First-principles data

optB86b-vdW on r2SCAN geometries predicts that vacancy-mediated Zn diffusion in molybdenum phosphide (MoP) (P-6m2) (on Mo's site, paired with a vacancy of Mo) (remark: the same calculation in r2SCAN missed its lab check; a structure wasn't relaxed in its final electronic state; a saddle isn't fully relaxed) has an activation energy of diffusion at a fixed vacancy concentration of 3.58 eV.
harmonic transition-state theory on optB88-vdW//rev-vdW-DF2 gives the reaction MoHCp(CO)3* → MoH(cyclo[CCHCHCHCH])(CO)3* + H* on Mo(110) precovered with 11.4 O per nm² (1.75 nm² cell) (remark: the same calculation in rev-vdW-DF2 missed its lab check on clean surfaces' barriers; the layer has a lower arrangement that the search missed; the barrier may be far too high, as the path may not begin at the reactant's lowest pose; may be too fast, as any rise to the separated fragments isn't counted) a log10 of the reaction probability per collision from the gas (300 °C, if the layer doesn't block it) of -2.6.